Simulation summary

HSE06, as a correction to r2SCAN+rVV10 predicts that BaLiTeF (102) [P4/nmm] (against: InP) has a HSE06 ionization potential of 4.76 eV and an EA (HSE06) of 1.38 eV.
HSE06, as a correction to r2SCAN+rVV10 predicts that the (001) surface of LiCd5InS7 [Pm] (against: water) (remark: from the mean of two unlike faces) has a HSE06 ionization potential of 7.24 eV and an EA (HSE06) of 5.04 eV.
HSE06, as a correction to r2SCAN+rVV10 gives Nb3NiF18 (001) [P-1] a HSE06 ionization potential of 11.84 eV and a HSE06 electron affinity of the most stable surface of 8.54 eV.
HSE06, as a correction to r2SCAN gives Ac2Se3 (001) [I-42d] a HSE06 ionization potential of 5.00 eV and an EA (HSE06) of 2.31 eV.
HSE06, as a correction to r2SCAN+rVV10 predicts that TlGaO4H2 (100) [Pnma] has a HSE06 ionization potential of 8.21 eV and a HSE06 electron affinity of the most stable surface of 5.68 eV.
HSE06, as a correction to r2SCAN+rVV10 predicts that Al2K3SbTe3 (100) [C2] (remark: about 1.3 eV more on a face of like energy) has a HSE06 ionization potential of 2.71 eV and a HSE06 electron affinity of the most stable surface of 0.44 eV.
HSE06, as a correction to r2SCAN+rVV10 predicts that the (001) surface of Cd4AuAl(BF4)4F12 [P-1] has a HSE06 ionization potential of 12.21 eV and a HSE06 electron affinity of the most stable surface of 8.58 eV.
HSE06, as a correction to r2SCAN gives the (10-14) surface of NaInS2 [R-3m] (against: water) a HSE06 ionization potential of 6.03 eV and an EA (HSE06) of 3.23 eV.
HSE06, as a correction to r2SCAN predicts that the (11-2) surface of Lu2ScAlO6 [P21/c] (against: InP) has a HSE06 ionization potential of 7.78 eV and an EA (HSE06) of 1.25 eV.
HSE06, as a correction to r2SCAN+rVV10 gives the (010) surface of CsLi4AlAs2S [Cmce] a HSE06 ionization potential of 1.21 eV and an EA (HSE06) of -0.87 eV.
HSE06, as a correction to r2SCAN+rVV10 predicts that the (001) surface of Cd5H2F12 [C2/m] has a HSE06 ionization potential of 10.82 eV and a HSE06 electron affinity of the most stable surface of 5.36 eV.
HSE06, as a correction to r2SCAN+rVV10 gives MoTe5O18 (11-22) [P-3] (remark: about 0.8 eV more on a face of like energy) a HSE06 ionization potential of 9.63 eV and a HSE06 electron affinity of the most stable surface of 6.46 eV.
HSE06, as a correction to r2SCAN+rVV10 predicts that Cs6Sb2Se7 (10-1) [P21/m] (remark: about 0.6 eV less on a face of like energy) has a HSE06 ionization potential of 4.64 eV and a HSE06 electron affinity of the most stable surface of 2.50 eV.
HSE06, with the vacuum from r2SCAN+rVV10 gives MoWS4 (001) [Pnma] (against: TiO2) a HSE06 ionization potential of 5.60 eV and an EA (HSE06) of 4.11 eV.
HSE06, as a correction to r2SCAN+rVV10 gives TiPbGe4O12 (10-12) [P-31m] a HSE06 ionization potential of 8.93 eV and a HSE06 electron affinity of the most stable surface of 6.06 eV.
HSE06, as a correction to r2SCAN+rVV10 predicts that ZnSrBaTeO6 (111) [P42/nnm] has a HSE06 ionization potential of 5.86 eV and an EA (HSE06) of 2.85 eV.
HSE06, as a correction to r2SCAN+rVV10 predicts that the (0001) surface of ilmenite-type MgGeO3 [R-3] has a HSE06 ionization potential of 6.64 eV and an EA (HSE06) of 0.68 eV.
HSE06, as a correction to r2SCAN+rVV10 predicts that ScClF2 (010) [Cmcm] has a HSE06 ionization potential of 9.33 eV and a HSE06 electron affinity of the most stable surface of 3.77 eV.
HSE06, as a correction to r2SCAN+rVV10 gives CdRa2O3 (010) [Imm2] (atoms: as cut) a HSE06 ionization potential of 3.63 eV and an EA (HSE06) of 1.79 eV.
HSE06, as a correction to r2SCAN+rVV10 gives TiZn2O4 (21-31) [R-3] (against: CdTe) a HSE06 ionization potential of 8.25 eV and an EA (HSE06) of 3.12 eV.
HSE06, as a correction to r2SCAN+rVV10 predicts that Mg9Zn2O11HF (001) [P2/m] has a HSE06 ionization potential of 6.13 eV and an EA (HSE06) of 0.76 eV.
HSE06, as a correction to r2SCAN+rVV10 predicts that UO6Se (001) [P21/c] has a HSE06 ionization potential of 9.79 eV and an EA (HSE06) of 5.38 eV.
HSE06, as a correction to r2SCAN+rVV10 gives W4Gd2O15 (011) [P21/c] (remark: about 1.2 eV more on a face of like energy) a HSE06 ionization potential of 8.90 eV and a HSE06 electron affinity of the most stable surface of 3.40 eV.
HSE06, as a correction to r2SCAN+U+rVV10 predicts that Mo3MgF20 (0001) [P-3] has a HSE06 ionization potential of 11.79 eV and a HSE06 electron affinity of the most stable surface of 6.34 eV.
HSE06, as a correction to r2SCAN+rVV10 predicts that Nb2CrSiO10 (001) [P-4] has a HSE06 ionization potential of 9.50 eV and a HSE06 electron affinity of the most stable surface of 7.45 eV.
HSE06, with the vacuum from r2SCAN+rVV10 predicts that NbTaS6 (001) [P-1] (against: TiO2) has a HSE06 ionization potential of 5.25 eV and an EA (HSE06) of 4.23 eV.
HSE06, as a correction to r2SCAN+rVV10 gives the (100) surface of Ag2GeSeS2 [Cmc21] a HSE06 ionization potential of 6.06 eV and a HSE06 electron affinity of the most stable surface of 4.59 eV.
HSE06, as a correction to r2SCAN+rVV10 predicts that SbO5SF (010) [P21/c] has a HSE06 ionization potential of 11.39 eV and a HSE06 electron affinity of the most stable surface of 7.70 eV.
HSE06, as a correction to r2SCAN+rVV10 predicts that NiCs2Te3 (110) [Cmcm] (remark: the crystal distorts in a learned potential) has a HSE06 ionization potential of 3.74 eV and a HSE06 electron affinity of the most stable surface of 2.50 eV.
HSE06, as a correction to r2SCAN+rVV10 gives GeNb2Mo2S8 (001) [P21/c] a HSE06 ionization potential of 4.91 eV and an EA (HSE06) of 3.61 eV.
HSE06, as a correction to r2SCAN gives Na2Si2O5 (100) [Pbcm] a HSE06 ionization potential of 6.72 eV and an EA (HSE06) of 0.50 eV.
HSE06, as a correction to r2SCAN+rVV10 gives ZnCd2Li6Si3Se12 (010) [Pmn21] (against: water) a HSE06 ionization potential of 6.18 eV and an EA (HSE06) of 3.15 eV.